[rigid-ion Morse (force field)] wurtzite MgO (space group P63mc), +3.38% shear strain between [1-100] and [11-20]: ΔE vs. the undeformed cell = 1.184 meV atom⁻¹, shearing stress (τ) = 0.932 GPa
[PET-OMAD-S (machine-learned potential)] Bi2Ag2Au (space group Cmce, orthorhombic), -2.4% biaxial strain in the (100) plane: ΔE vs. the undeformed cell = 11.58 meV atom⁻¹, mean in-plane stress (negative in compression) = -3.786 GPa
[PET-OMat-S (machine-learned potential)] ordered Nb0.75Ta0.25O2 (space group C222, orthorhombic), +2% biaxial strain in the (100) plane: ΔE vs. the undeformed cell = 5.917 meV atom⁻¹, mean in-plane stress (negative in compression) = 3.673 GPa
[DFT (PBEsol)] Ba2CsAsBr2 (space group P-6m2, hexagonal), -1.5% biaxial strain in the (0001) plane: ΔE vs. the undeformed cell = 2.781 meV atom⁻¹, mean in-plane stress (negative in compression) = -0.728 GPa
[PBE+D3(BJ)] γ-InSe (space group R3m), +1% biaxial strain in the (0001) plane, other dimensions held: ΔE vs. the undeformed cell = 1.538 meV atom⁻¹, mean in-plane stress (negative in compression) = 0.827 GPa
[PET-OMAD-S (machine-learned potential)] NbZrBa2O6 (space group P4/mmm, tetragonal), -1.6% biaxial strain in the (100) plane: ΔE vs. the undeformed cell = 8.691 meV atom⁻¹, mean in-plane stress (negative in compression) = -6.358 GPa
[GFN1-xTB (tight binding)] W2S3Se (space group P3m1), +0.5% biaxial strain in the (0001) plane: ΔE vs. the undeformed cell = 0.619 meV atom⁻¹, mean in-plane stress (negative in compression) = 1.124 GPa
[DFT (PBEsol)] Li4SrN2 (space group I41/amd), -1.5% biaxial strain in the (001) plane: ΔE vs. the undeformed cell = 3.025 meV atom⁻¹, mean in-plane stress (negative in compression) = -2.116 GPa
[MACE-MPA-0 (machine-learned potential)] MoW2Ta (space group P2/m, monoclinic), +0.75% biaxial strain in the (001) plane: ΔE vs. the undeformed cell = 2.630 meV atom⁻¹, mean in-plane stress (negative in compression) = 3.367 GPa
[MACE-MPA-0 (machine-learned potential)] NiPt2Fe (space group P4/mmm, tetragonal), -2.4% uniaxial strain along [001]: ΔE vs. the undeformed cell = 2.662 meV atom⁻¹, σ (uniaxial, tension positive) = -2.460 GPa
[DFT (PBE)] ordered Hf0.25Zr0.75O2 (space group I-42m, tetragonal), +0.75% biaxial strain in the (001) plane: ΔE vs. the undeformed cell = 2.006 meV atom⁻¹, mean in-plane stress (negative in compression) = 3.934 GPa
[r2SCAN meta-GGA] AlSc2N3 (space group I4/mmm, tetragonal), +3% uniaxial strain along [110]: ΔE vs. the undeformed cell = 8.847 meV atom⁻¹, σ (uniaxial, tension positive) = 8.582 GPa